According to r2SCAN+SOC, a L12 Rh<sub>3</sub>Nb(111) slab (8.9 Å film) has an average DOS within approximately ±0.2 eV of the Fermi level of 1.007 states/eV per atom.
At the rev-vdW-DF2 level, CuCsF<sub>3</sub> [I4/mcm, #140] shows an average DOS within approximately ±0.2 eV of the Fermi level of 0.193 states/eV per atom.
According to LDA, a CuAg<sub>2</sub>(001) slab [P4/nmm, #129] (11.1 Å film) has an average DOS within approximately ±0.2 eV of the Fermi level of 0.285 states/eV per atom.
At the vdW-DF-cx level, a FeTi<sub>4</sub>(100) slab [I4/m, #87] (7.1 Å film) shows an average DOS within approximately ±0.2 eV of the Fermi level of 1.443 states/eV per atom.
At the HSE06 level, a Ni<sub>3</sub>PtSi<sub>4</sub>(001) slab [P2<sub>1</sub>/m, #11] (11.3 Å film) shows an average DOS within approximately ±0.2 eV of the Fermi level of 0.219 states/eV per atom.
At the PBEsol level, Cu<sub>2</sub>Ni<sub>7</sub> [P-62m, #189] shows an average DOS within approximately ±0.2 eV of the Fermi level of 1.630 states/eV per atom, a near-E<sub>F</sub> spin polarization of -76.64 %, a G<sub>H</sub> of 65.28 GPa, a Young's modulus (Voigt–Reuss–Hill average) of 177.5 GPa, a C<sub>11</sub> of 335.5 GPa and a C<sub>12</sub> of 178.1 GPa.
At the r2SCAN+SOC level, a Cd<sub>2</sub>Th(10-11) slab [P6/mmm, #191] (8.0 Å film) shows an average DOS within approximately ±0.2 eV of the Fermi level of 0.839 states/eV per atom.
According to PBEsol, an Al<sub>4</sub>GaIr(010) slab [I4<sub>1</sub>/amd, #141] (8.4 Å film) has an average DOS within approximately ±0.2 eV of the Fermi level of 0.410 states/eV per atom.
At the r2SCAN+D3(BJ)-ATM level, a Nb<sub>2</sub>ZrHfN<sub>4</sub>(11-20) slab [P3m1, #156] (6.1 Å film) shows an average DOS within approximately ±0.2 eV of the Fermi level of 0.576 states/eV per atom.
According to HSE06, the (110) surface of NbWMo2 [F-43m] (9.0 Å film) (remark: doubtful) has an average DOS within approximately ±0.2 eV of the Fermi level of 0.563 states/eV per atom.
At the HSE06 level, a Zn<sub>4</sub>AgLa<sub>5</sub>(110) slab [P4/mmm, #123] (7.9 Å film) (remark: doubtful: the cells may differ in a second way, such as a distortion that only some of them made, so their differences needn't come from the stated change) shows an average DOS within approximately ±0.2 eV of the Fermi level of 0.669 states/eV per atom.
According to LDA, a Sn<sub>5</sub>GaMg<sub>4</sub>(110) slab [P4/mmm, #123] (7.1 Å film) has an average DOS within approximately ±0.2 eV of the Fermi level of 0.480 states/eV per atom.
At the r2SCAN+rVV10 level, a Ga<sub>2</sub>Ni<sub>2</sub>Ba(100) slab [I4/mmm, #139] (4.2 Å film) (remark: doubtful) shows an average DOS within approximately ±0.2 eV of the Fermi level of 0.701 states/eV per atom.
At the r²SCAN level, an AlV<sub>3</sub>Nb<sub>2</sub>(10-10) slab [P6<sub>3</sub>/mmc, #194] (8.4 Å film) shows an average DOS within approximately ±0.2 eV of the Fermi level of 1.142 states/eV per atom.
At the optB88-vdW level, a (110)-oriented film of Ag<sub>5</sub>La<sub>4</sub>Sr (about 8 Å thick, with Au for the outermost Ag) shows an average DOS within approximately ±0.2 eV of the Fermi level of 0.966 states/eV per atom.
According to r²SCAN, a (11-20)-oriented film of SnAuPdSb (about 8 Å thick, with Si for the outermost Sn) has an average DOS within approximately ±0.2 eV of the Fermi level of 0.370 states/eV per atom.